r²SCAN run on CaNi4C (space group No. 191) finished: logarithmic derivative of the magnetic moment with respect to volume = 8.69, K = 147 GPa
r²SCAN run on Y3Fe8Al (space group No. 160) finished: logarithmic derivative of the magnetic moment with respect to volume = 0.91, K = 95.7 GPa
r²SCAN run on LaMnGa6 (space group P4/mmm) finished: logarithmic derivative of the magnetic moment with respect to volume = 1.20, K = 74.4 GPa
r²SCAN run on ScMn2 (space group No. 63) finished: logarithmic derivative of the magnetic moment with respect to volume = 1.01, K = 65.7 GPa
r²SCAN run on Ba4GaO (space group No. 11) finished: logarithmic derivative of the magnetic moment with respect to volume = -0.18, K = 14.1 GPa
r2SCAN+U run on perovskite SrVO3 finished: logarithmic derivative of the magnetic moment with respect to volume = 0.94, K = 196 GPa
r²SCAN run on Sr5Si3F (space group I4/mcm) finished: logarithmic derivative of the magnetic moment with respect to volume = 0.87, K = 38.8 GPa
r²SCAN run on V5Mo4Pd (space group P4/mmm) finished: logarithmic derivative of the magnetic moment with respect to volume = 4.25, K = 218 GPa
r2SCAN+rVV10 run on AgMg2SnSe4 (space group I-42m) finished: logarithmic derivative of the magnetic moment with respect to volume = 1.88, K = 48.2 GPa
r2SCAN+U run on Ba2NiReO6 (space group No. 225) finished: logarithmic derivative of the magnetic moment with respect to volume = 0.00, K = 146 GPa
r²SCAN run on La2Ni9Si (space group No. 65) finished: logarithmic derivative of the magnetic moment with respect to volume = 3.09, K = 148 GPa
r²SCAN run on Mn3Ir (space group No. 123) finished: logarithmic derivative of the magnetic moment with respect to volume = 0.74, K = 142 GPa
r²SCAN run on V5Al (space group No. 65) finished: logarithmic derivative of the magnetic moment with respect to volume = 3.05, K = 144 GPa
r²SCAN run on Fe9Rh7 (space group No. 221) finished: logarithmic derivative of the magnetic moment with respect to volume = 0.38, K = 203 GPa
r²SCAN run on FeNi3 (space group No. 139) finished: logarithmic derivative of the magnetic moment with respect to volume = 0.54, K = 209 GPa
r²SCAN run on Sc9Te2 (space group No. 36) finished: logarithmic derivative of the magnetic moment with respect to volume = 1.43, K = 64.4 GPa
r2SCAN+U run on ZnNiP2O7 (space group No. 2) finished: logarithmic derivative of the magnetic moment with respect to volume = 0.07, K = 104 GPa
r²SCAN run on Ti6VSb (space group No. 38) finished: logarithmic derivative of the magnetic moment with respect to volume = 1.64, K = 109 GPa
r²SCAN run on Fe4Zn (space group No. 69) finished: logarithmic derivative of the magnetic moment with respect to volume = 0.50, K = 158 GPa
r²SCAN run on Ti5Rh4Pd (space group Pmmm) finished: logarithmic derivative of the magnetic moment with respect to volume = 4.00, K = 189 GPa
r²SCAN run on CaYMg (space group No. 129) finished: logarithmic derivative of the magnetic moment with respect to volume = 2.60, K = 27.6 GPa
r²SCAN run on Cr3Co2N (space group No. 213) finished: logarithmic derivative of the magnetic moment with respect to volume = 1.24, K = 176 GPa
r²SCAN run on LaNiRuP2 (space group No. 119) finished: logarithmic derivative of the magnetic moment with respect to volume = 0.69, K = 118 GPa
r²SCAN run on Ti3Fe2Ag (space group No. 123) finished: logarithmic derivative of the magnetic moment with respect to volume = 2.87, K = 121 GPa
r2SCAN+rVV10 run on CsCr5Te8 (space group C2/m) finished: logarithmic derivative of the magnetic moment with respect to volume = 0.41, K = 40.2 GPa
r2SCAN+U run on Cu6MnO8 (space group Fm-3m) finished: logarithmic derivative of the magnetic moment with respect to volume = 0.61, K = 150 GPa
r²SCAN run on MoNi8 (space group No. 139) finished: logarithmic derivative of the magnetic moment with respect to volume = 3.46, K = 234 GPa
r²SCAN run on YV2Ge2 (space group No. 139) finished: logarithmic derivative of the magnetic moment with respect to volume = 5.81, K = 101 GPa
r²SCAN run on CeNiIn4 (space group No. 63) finished: logarithmic derivative of the magnetic moment with respect to volume = 0.48, K = 71.6 GPa
r²SCAN run on VMnRu2 (space group No. 225) finished: logarithmic derivative of the magnetic moment with respect to volume = 0.88, K = 238 GPa
r²SCAN run on Sr7Ru6O21 (space group No. 146) finished: logarithmic derivative of the magnetic moment with respect to volume = 0.39, K = 143 GPa
r²SCAN run on CoInTaS3 (space group No. 11) finished: logarithmic derivative of the magnetic moment with respect to volume = 0.56, K = 31.4 GPa